r2SCAN+rVV10 gives the BeCsDyTe$_3$ (010) surface in #63 an E$_{surf}$ of 0.30 J m-2.
r2SCAN gives the Hf$_3$O$_8$Si (10$\bar{3}$) surface in #5 an E$_{surf}$ of 1.62 J m-2.